Within r2SCAN+rVV10, C2H4 on Ge(100)-(2×1) with each dimer atom capped by a single H (coverage 0.78 per nm², intact) (remark: at best metastable, as a reacted form is lower in r2SCAN+rVV10) is found to have a substrate deformation energy E_def,sub of 0.00 eV, a molecular deformation energy on adsorption of 0.00 eV, an interaction energy between the deformed adsorbate and the deformed surface of -0.17 eV, a nonlocal dispersion component of E_ads of -0.13 eV, a ZPE change on adsorption of 0.02 eV and a highest harmonic ν̃ of the adsorbate of 3219 1/cm.
Within PBEsol, RuAl (CsCl-type) Σ7(321)[-111] STGB with Ti substituted for Ru (1.0 solute atoms per nm²) (remark: not checked against measurements) is found to have a segregation energy relative to the equivalent site in bulk RuAl (negative if bound), most stable site of -0.67 eV.